DFT results

We ran RPBE//rev-vdW-DF2 on CH2C(C)NH2* → CHC(C)NH2* + H* on Co(0001) (remark: not checked against measurements) and found that its reaction energy with each species adsorbed separately is -0.03 eV.
We ran RPBE//rev-vdW-DF2 on decomposition of adsorbed CF3C(O)CC(CF3)O to adsorbed CC(CF3)O and adsorbed CF3CO on the Ru(0001) surface (remark: not checked against measurements) and found that its reaction energy with each species adsorbed separately is -0.22 eV.
We ran optB88-vdW//rev-vdW-DF2 on the conversion of adsorbed CCHCHCHC and adsorbed oxygen into adsorbed CCHCHCC and adsorbed OH on Mo(110) (remark: not checked against measurements) and found that its reaction energy with each species adsorbed separately is 0.79 eV.
We ran r2SCAN+rVV10//rev-vdW-DF2 on the surface reaction SiH3N(CH3)2* → N(CH3)2* + SiH3* on the Si termination of TiSi(210) indexed with b < c < a (remark: not checked against measurements) and found that its reaction energy with each species adsorbed separately is 0.13 eV.
When SiFN(CH3)2* → N(CH3)2* + SiF* on TiSi2(021) (C49, Si-term., a < c < b) is calculated with r2SCAN+rVV10//rev-vdW-DF2 (remark: not checked against measurements), the reaction energy with each species adsorbed separately is -0.43 eV.
When the etch step *Zr + *OH + HCl(g) + H2O(g) → *Zr-Cl + H2O(g) + H2O(g) (HCl turning OH into H2O, with H2O as the proton's relay) on OH-covered m-ZrO2(-111) with 4.5 nm⁻² bridge-bonded OH (1.33 nm² supercell) is calculated with rev-vdW-DF2//r2SCAN+rVV10 (remark: not checked against measurements), the ΔE_rxn (separated reactants → separated products) is -0.27 eV, the ΔE_rxn (separated reactants → separated products, most favourable site found) is -0.57 eV and the reaction energy with products still adsorbed, relative to the separated reactants is -2.40 eV.
We ran optB88-vdW//rev-vdW-DF2 on Al(CH3)3Br* → Al(CH3)3* + Br* on W(110) (remark: this method puts whole depositions too far uphill; a bond is so stretched that an adsorbate may be little more than its pieces) and found that its reaction energy with each species adsorbed separately is 0.05 eV.
We ran rev-vdW-DF2//r2SCAN+rVV10 on the reaction O-H* + GaMe3 → O-GaMe2* + CH4 (GaMe3 = trimethylgallium) at a full inhibitor layer of aniline (bound by aniline + OH* → C6H6N* + H2O; 4.5 per nm²), less one molecule per cell, on OH-terminated amorphous Al2O3 (7.2 OH nm⁻²) (surface cell area 1.11 nm²) (remark: not checked against measurements; one patch of a glass that a learned potential made; the slab has a lower form) and found that its ΔE, separated reactants → adsorbed products is -0.94 eV and its ΔE_rxn (separated reactants → separated products) is -0.77 eV.